Computed values

With transition-state theory on HSE06-D3(BJ)//r2SCAN+rVV10, we obtain for MoCl5 adsorbed on bare amorphous HfO2 (1.19 nm² cell) (remark: not checked against measurements; one patch of a glass that a learned potential made) an E_a(molecular desorption, 250 °C) in the Arrhenius rate law of 3.45 eV, a log10 of the rate coefficient for molecular desorption in s⁻¹ at 150 °C of -22.6, a log10 of the rate coefficient for molecular desorption in s⁻¹ at 250 °C of -14.7, a log10 of the rate coefficient for molecular desorption in s⁻¹ at 350 °C of -9.4 and a log10 of the rate coefficient for molecular desorption in s⁻¹ at 450 °C of -5.5.

Calculations on MoO2Cl2 adsorbed on a full inhibitor layer of dichlorodimethylsilane (bound by SiMe2Cl2 → SiC2H6* + 2 Cl*; 2.0 per nm²), less one molecule per cell, on pristine W(110) (1.48 nm² supercell) with transition-state theory on optB88-vdW//r2SCAN+rVV10 (remark: not checked against measurements; with estimated vibrations) yield an E_a(molecular desorption, 400 °C) in the Arrhenius rate law of 4.27 eV, a log10 of the rate coefficient for molecular desorption in s⁻¹ at 250 °C of -23.1, a log10 of the rate coefficient for molecular desorption in s⁻¹ at 400 °C of -13.9 and a log10 of the rate coefficient for molecular desorption in s⁻¹ at 550 °C of -8.1.